Simulation summary

Q: What does r2SCAN+U give for V13CaO18 in P1, no. 1?
A: The largest atomic moment is 1.90 μB, the magnetisation is 0.00 T and the lead of parallel spins over the best other order is -133 meV per magnetic atom.